Simulation summary

Formula	System	Functional	Remark	E_elec(products) − E_elec(reactants) [eV]	Reaction free energy ΔG(T = 200 °C, pi = 1 bar for each gas) [eV]	Reaction free energy ΔG(T = 300 °C, pi = 1 bar for each gas) [eV]	Reaction free energy ΔG(T = 400 °C, pi = 1 bar for each gas) [eV]
the reaction Rh(C2H4)2(acac)(g) + 9/4 HCHO(g) → Rh(s) + 7/2 C2H4(g) + 17/4 CO(g) + 11/4 H2(g)	acac: acetylacetonate	RPBE//rev-vdW-DF2	this method missed its lab check, putting depositions too far uphill	3.44	-2.44	-3.49	-4.53
reaction Mo(PhMe)2(g) + 14 H2O(g) → Mo(s) + 14 CO(g) + 22 H2(g)	-	r2SCAN+rVV10//rev-vdW-DF2	this method missed its lab check, putting depositions too far uphill	25.90	7.82	5.04	2.21
the reaction Ru(cymene)(chd)(g) + 2 CH3CH2OH(g) → Ru(s) + C6H6(g) + 2 CH3CHO(g) + 5 C2H4(g)	chd: 1,3-cyclohexadiene, cymene: p-cymene	r2SCAN+rVV10//rev-vdW-DF2	this method missed its lab check, putting depositions too far uphill	4.54	-0.06	-0.91	-1.74